{"formula": "Nb2V3Cr", "sg": "Cmmm", "xc": "r2SCAN", "theoretical band gap [eV]": 0.0}